Calculated properties

Task: estimate the rev-vdW-DF2 result for *MoBr4 + *H → *MoBr3 + *HBr on MoSi2(10-11) (hexagonal, Si-terminated) (remark: this method missed its lab check; the surface itself rearranges; only an estimate, as no saddle converged; further bonds break past the saddle).
Answer: activation barrier from the separately adsorbed reactants 1.67 eV

Q: What does DD-r2SCAN give for a pair made of a tin-for-gallium substitution and a nitrogen-for-arsenic substitution (Sn_Ga–N_As) in ZB gallium(III) arsenide (lowest-energy configuration for each charge state) (remark: the pair may not be bound)?
A: The lowest principal value of the elastic dipole (positive if it expands the crystal) (charge +1, Fermi level at the valence band top) is -8.0 eV, the middle principal value of the elastic dipole (positive if it expands the crystal) (charge +1, Fermi level at the valence band top) is -8.0 eV and the highest principal value of the elastic dipole (positive if it expands the crystal) (charge +1, Fermi level at the valence band top) is -7.1 eV.

Q: What does PW6B95-D3(BJ)//ωB97X-D3(BJ) give for the reactant complex of the gas-phase oxidative addition CuCp + SiH2Cl2 → Cu(SiH2Cl)CpCl (in the singlet electronic state) (remark: not checked against measurements)?
A: The enthalpy at 298 K relative to the separated reactants is -91.4 kJ/mol.

Q: What does DD-PBE0 on HSE06 geometries give for As on Ge's site next to interstitial H in rutile GeO2 (P42/mnm) (charge +1, spin 1/2, about C1 symmetry, nucleus: O with 2 Ge at 1.87 to 1.90 Å and 1 As at 1.97 Å, 1.97 Å from the atom with the most spin) (remark: this charge is never the stable one)?
A: The isotropic ¹⁷O hyperfine coupling a is -110 MHz, the axial ¹⁷O hyperfine coupling b (A∥ = a + 2b) is -13.5 MHz, the quadrupole coupling eQVzz/h of ¹⁷O is 8.08 MHz and the net spin on the atom (in its Voronoi cell) is 0.085 electrons.

Q: What does rev-vdW-DF2//r2SCAN+rVV10 give for a neutral P atom on As's site in clean AlAs (110) (cell cross-section 1.36 nm² parallel to the surface) (remark: r2SCAN+rVV10 missed its lab check)?
A: The segregation energy from the sixth atomic layer to the top atomic layer (negative if favourable) is 0.22 eV, the segregation energy from the sixth atomic layer to the second atomic layer (negative if favourable) is 0.00 eV, the segregation energy from the sixth atomic layer to the third atomic layer (negative if favourable) is 0.03 eV and the segregation energy from the sixth atomic layer to the fourth atomic layer (negative if favourable) is 0.00 eV.

Task: estimate the r²SCAN result for interstitial O near the interfaces of the ZrO2/SiO2 stack on Si(001) (6.5 Å into the Si from interface 1, the upper (001) face of Si against SiO2, bonded to 2 Si at charge 0, Fermi level at the VBM of Si, against O2 molecules) (remark: one site in one model; not converged with the cell's size; not checked against measurements).
Answer: formation energy (charge 0) -2.94 eV

Task: estimate the PBEsol on r2SCAN+rVV10 geometries result for a wurtzite-type Zn0.67Mg0.33O(0001) capacitor with N-terminated VN(111) electrodes at zero bias (8-cation-layer film, minority cations ordered in zigzag chains, NaCl-type VN electrodes strained to the film's lattice, monodomain, sharp interfaces) (remark: not checked against measurements; an electrode reconstructed; a band edge may be pinned at the Fermi level).
Answer: out-of-plane electric field in the film (negative if it opposes the polarization) 2.2 MV/cm

Q: What does optB88-vdW//rev-vdW-DF2 give for the reaction Mo(CH2CHCHCH2)3* → Mo(CH2CHCHCH2)2(CH2CHCHCH)* + H* on Mo(110) (remark: the same calculation in rev-vdW-DF2 missed its lab check)?
A: The activation barrier from the adsorbed reactant is 0.23 eV and the energy of the transition state relative to the gas-phase reactant is -5.86 eV.

Task: estimate the ωB97M-V/SMD//B3LYP-D4 result for aqueous-phase Si–Cl bond breaking induced by the OH⁻ ion in Si(SiH3)3–Cl (model cluster for halogen-etched silicon) (no further explicit waters, etchant at 1 mol/L, direct path with no adduct) (remark: this method missed its lab check; with so few waters the separated reactants lie too high, so the etchant seems too reactive).
Answer: electronic energy of the reactant complex relative to the separated reactants -8.8 kJ/mol and electronic energy of the product complex relative to the separated reactants -159.5 kJ/mol

Task: estimate the r2SCAN+rVV10//rev-vdW-DF2 result for the reaction RhCp(CO)2* → Rh(cyclo[CCHCHCHCH])(CO)2* + H* on Rh(211) precovered with 11.2 H per nm² (1.78 nm² of surface per periodic cell) (remark: the same calculation in rev-vdW-DF2 missed its lab check on clean surfaces' barriers; an adsorbate's ring lies on the surface, and has nearly left its metal; the barrier may be too low, as DFT didn't follow the whole path; DFT didn't follow the whole path; the saddle is mainly another motion than the bond's breaking; the slab's lower magnetic state isn't used).
Answer: activation barrier from the adsorbed reactant 0.82 eV

Task: estimate the HSE06 ΔSCF on r2SCAN+rVV10 geometries result for an N atom (in C4H12HfN2; bonded to 2 C and Hf, and to Hf of the surface) of the adsorbed product of the step O-H* + O-Hf(NMe2)3* → (O)2Hf(NMe2)2* + HNMe2 (earlier: Hf(NMe2)4 binds at O-H and loses NMe2 as HNMe2) on hydroxylated monoclinic HfO2(001), with 7.6 bridging OH per nm² (coverage 0.95 per nm²) (remark: its lab check passed, but had no case like this; the product may have lower forms).
Answer: core-level N 1s binding energy (from the vacuum level of the adsorbate-free surface, calibrated to one measured line) 403.14 eV

Task: estimate the rev-vdW-DF2 on r2SCAN+rVV10 geometries result for one NO molecule in amorphous As2Se3 (at one cell's bottleneck, centred 1.96 Å from the nearest atom of the undisturbed glass, closest contact N to Se 2.66 Å) (remark: not checked against measurements; a learned potential made the glass; the search can miss sites where the gas takes an electron or reacts).
Answer: barrier to permeation (highest point of the easiest path through the glass, relative to the free gas) 0.28 eV and barrier to diffusion (highest point of the easiest path through the glass, relative to the lowest site) 0.64 eV

Task: estimate the HSE06 ΔSCF on r2SCAN+rVV10 geometries result for a surface Al atom (bonded to 3 N, and to O of the adsorbate; level with the adsorbate-free surface's top heavy atom; Al-N 1.78 to 1.87 Å, Al-adsorbate O 1.97 Å) beside intact adsorbed CoCp(CO)2 on bare AlN(10-10) (coverage 1.08 per nm²) (remark: its lab check passed, but had no case like this).
Answer: core-level Al 2p3/2 binding-energy shift (relative to the substrate's own line) 0.61 eV

Task: estimate the r2SCAN + T-matrix and Boltzmann transport result for an interstitial silicon atom (Si_i) in α-gallia (R-3c) (direction-averaged, defect charge +4, carrier-phonon scattering not included) (remark: this method missed its lab check on dopants that give free carriers; the defect's scattering is probably a little low).
Answer: threshold defect concentration (lowering the lattice thermal conductivity at 300 K by 10%) 2.3e+19 cm⁻³ and threshold defect concentration (lowering the lattice thermal conductivity at 300 K by 50%) 3.8e+20 cm⁻³

Task: estimate the harmonic transition-state theory on r2SCAN+rVV10//rev-vdW-DF2 result for the reaction Cu(cyclo[CH2CH2CHCHCH2CHCHCH])(hfac)* → Cu(hfac)* + cyclo[CH2CH2CHCHCH2CHCHCH]* on Al/Cu-terminated η2-CuAl(001) (axes b < c < a) (hfac: hexafluoroacetylacetonate) (remark: the same calculation in rev-vdW-DF2 missed its lab check on barriers; no saddle, and the path may rise further).
Answer: log10 of the backward rate constant in s⁻¹ (300 °C, per site at unit coverages) 10.8

Task: estimate the RPBE-D3//r2SCAN+rVV10 result for ZrCp(NMe2)3 adsorbed on bare Si0.5Ge0.5(100), with buckled dimers (p(2×2)) (0.82 intact molecules per nm²) (remark: the same calculation in r2SCAN+rVV10 missed its lab check; partly dissociated, with a bond stretched by over 18%; one random arrangement of the alloy).
Answer: adsorption energy (negative if bound) -2.34 eV

Q: What does r2SCAN ΔSCF on HSE06+D3(BJ) geometries give for an S atom (bonded to 3 W at 2.37 Å; 3.2 Å from the defect's centre; 1.4 Å into the monolayer WS2 from the other interface) at an S vacancy (charge 0; 1.5 Å into the monolayer WS2 from the interface) in a stack of amorphous HfO2 on single-layer WS2 (remark: atoms' shifts narrowly missed their lab check; one small model of the interface)?
A: The core-level S 2p binding-energy shift (relative to the mean line inside the monolayer WS2 without the defect) is -0.13 eV.

Task: estimate the r²SCAN result for a pair made of a missing oxygen atom and a nitrogen-for-oxygen substitution (v_O–N_O) in rhombohedral lanthanum aluminum oxide (defect charge of -1).
Answer: Bader charge of Al (one atom 1.4 Å from the defect's centre) 2.17 e, Bader charge of La (one atom 2.2 Å from the defect's centre) 1.97 e, Bader charge of La (one atom 2.3 Å from the defect's centre) 2.01 e, Bader charge of O (mean over 2 atoms 2.4 Å from the defect's centre) -1.58 e, Bader charge of O (one atom 2.9 Å from the defect's centre) -1.56 e and Bader charge of Al (one atom 2.9 Å from the defect's centre) 2.50 e

Task: estimate the HSE06 ΔSCF on r2SCAN geometries result for a pair made of a fluorine-for-oxygen substitution and an aluminum-for-lanthanum substitution (F_O–Al_La) in hexagonal lanthanum(III) oxide (P-3m1) (charge +1, on the O site with 6 La at 2.73 Å, atom: O with 1 Al at 1.80 Å and 3 La at 2.53 to 2.69 Å, 1.8 Å from the defect) (remark: such values missed their lab check).
Answer: core-level O 1s binding-energy shift (relative to the same site in the perfect crystal) 0.52 eV and core-level O 1s binding-energy shift (relative to the mean over O's sites in the perfect crystal) 0.65 eV

Q: What does r2SCAN+rVV10 give for the reaction Sr-O + H2 → Sr-H + H-O of one molecule with one Sr-O bond in amorphous phase of SrTiO3 (one 2.36 Å bond taken as typical, Sr (attacked, 8 O neighbours) and O (leaving, 1 Ti and 3 Sr neighbours at 102°, 110° and 118° to the bond), once reacted) (remark: a learned potential made the glass; other bonds change too; reducing the cations instead may be far more favourable; the attacked bond doesn't fully break)?
A: The Bader charge of the attacked Sr is 1.60 e, the Bader charge of the leaving O is -1.33 e, the Bader charge of the molecule's attacking H is -0.71 e and the Bader charge of the transferred H is 0.61 e.

Task: estimate the transition-state theory on RPBE//r2SCAN+rVV10 result for the reaction SiH2Cl2 → SiH2Cl* + Cl* (dissociative adsorption) on Cu(100) clean surface (cell cross-section 1.01 nm² parallel to the surface) (remark: r2SCAN+rVV10 missed its lab check on barriers).
Answer: log10 of the rate of crossing the barrier in s⁻¹ (from the gas at 1 Torr, per free site, 300 °C) -4.4 and log10 of the rate of crossing the barrier in s⁻¹ (from the gas at 1 Torr, per free site, 400 °C) -3.5

Task: estimate the harmonic transition-state theory on optB88-vdW//rev-vdW-DF2 result for the dissociative step Si2Cl6* → 2 SiCl3* on the Si-terminated TaSi2(10-12) slab precovered to 7.9 Cl nm⁻² (1.53 nm² of surface per periodic cell) (remark: the same calculation in rev-vdW-DF2 missed its lab check on clean surfaces' barriers; the barrier may be too high, as the path starts above the reactants' lowest state; the surface itself rearranges; counts from the reactant's rearranged layer; the top may be too high, as its layer is in a higher form than the reactant's; may include a further rebuilding of the surface; DFT didn't follow the whole path; may be too fast, as any rise to the separated fragments isn't counted).
Answer: log10 of the reaction probability per collision from the gas (300 °C, if the layer doesn't block it) -23.9

Task: estimate the r2SCAN+rVV10 result for the band of the Ru-C stretch of CH bonded to two C and Ru (mixed with the skeletal bend at CH bonded to two C and Ru; the higher in wavenumber of 2 such; one mode per cell) at the reacting site after the step Ru(chd)(CO)3 → Ru(chd)(CO)2* + CO (chd = 1,3-cyclohexadiene) on hydroxyl-terminated α-Al2O3(0001) (15.3 μ-OH/nm²) (cell covering 1.4 square nanometres) (remark: not checked against measurements; the product may have lower forms; less sure, as it couples to atoms that were held).
Answer: infrared intensity (per cell, field normal to the surface) 0.0 km/mol

Q: What does CCSD(T)//ωB97X-D3(BJ) give for gaseous WF5(SH) (name: pentafluoro(sulfanyl)tungsten) (remark: not checked against measurements)?
A: The vertical ionization energy is 11.06 eV, the adiabatic ionization energy is 10.05 eV, the vertical electron affinity is 2.85 eV, the adiabatic electron affinity is 3.34 eV and the anion vertical detachment energy is 3.75 eV.

Task: estimate the r²SCAN result for sulfur diffusing interstitially in ruthenium metal (P6_3/mmc) (highest-energy transition state of (001) in-plane migration, S neighboring 7 Ru).
Answer: shortest S-Ru distance 2.03 Å, distance of S from the nearest ideal Ru site 1.50 Å and length of S's hop 1.61 Å

Task: estimate the HSE06 result for substitutional N at the O site in a-InGaZnO with In:Ga:Zn = 2:3:1 (at an O position whose bonds measured 1.81 and 1.87 Å to Ga and 2.25 Å to In before the defect was introduced) (remark: a learned potential made the glass; not checked against measurements, and a related check on crystals missed; the RPA puts such levels lower in energy; one site in one model).
Answer: transition level below conduction band (+1/-1) 1.01 eV

Task: estimate the r2SCAN+rVV10 result for the band of the Si-O stretch of OH bonded to Si (mixed with the motion of the slab's own bonds; the 3rd highest in wavenumber of 3 such; one mode per cell) at the reacting site after the step O-H* + HfCl4 → O-HfCl3* + HCl on α-quartz SiO2(10-10) with 7.6 vicinal silanols per nm² (1.3 nm² cell) (remark: the product may have lower forms).
Answer: mean length of the stretching bonds 1.641 Å, Cartesian force constant between the bond's two atoms (along the bond) 24.4 eV/Å² and share of the named motion in the band 66 %

Task: estimate the PW6B95-D3(BJ)//ωB97X-D3(BJ) result for the entrance-channel complex of the gas-phase Pt(CH3)Cl(CO)2 + Al(CH3)3 → Pt(CH3)2(CO)2 + Al(CH3)2Cl exchange reaction (in the singlet electronic state) (remark: not checked against measurements).
Answer: enthalpy at 298 K relative to the separated reactants -55.5 kJ/mol

Task: estimate the RPBE on rescaled r2SCAN geometries result for interstitial B in TiAlN2 (I41/amd) (most stable site, B next to 3 N and 1 Al, B taken from α-rhombohedral B) (remark: not checked against measurements).
Answer: solution energy (without zero-point energy) 5.08 eV

Q: What does harmonic transition-state theory on optB88-vdW//rev-vdW-DF2 give for the reaction cyclo[CCCHCHCHCH]* → cyclo[CCCCHCHCH]* + H* on Si/Ti-terminated C54-TiSi2(131) (axes a < b < c) (remark: the same calculation in rev-vdW-DF2 missed its lab check on barriers)?
A: The log10 of the forward rate constant in s⁻¹ (200 °C) is 0.0, the log10 of the forward rate constant in s⁻¹ (300 °C) is 2.3, the log10 of the forward rate constant in s⁻¹ (400 °C) is 4.0 and the log10 of the backward rate constant in s⁻¹ (300 °C, per site at unit coverages) is 6.3.

Q: What does r²SCAN give for an O atom (bonded to 3 Ga; 1.74 Å from the defect) at interstitial H (charge +1; as a hydroxyl; nearest metals Zn at 2.4 Å, Ga at 2.5 Å, Ga at 2.8 Å, Ga at 2.8 Å and Ga at 2.9 Å) in amorphous Ga-Zn oxide (Ga:Zn = 2:1) (remark: such values missed their lab check; a learned potential made the glass; includes a lasting rearrangement of the glass)?
A: The quadrupole coupling C_Q of ¹⁷O is 4.17 MHz and the field-gradient asymmetry η is 0.36.

Q: What does ωB97M-V/SMD//B3LYP-D4 give for the first transition state in the aqueous cleavage of the Si-Ge bond of SiH2(OH)-GeH3 (a cluster model of SiGe) by F⁻ with NH4⁺ (3 further explicit waters, etchant at 1 mol/L, its parts already together, associative path; at this point: Si-F forms)?
A: The Si-Ge Wiberg bond order (bond to the leaving group) is 0.94, the intrinsic atomic orbital charge on the central Si is 0.93 e, the intrinsic atomic orbital charge on the leaving Ge is 0.15 e and the Si-F Wiberg bond order (forming bond) is 0.20.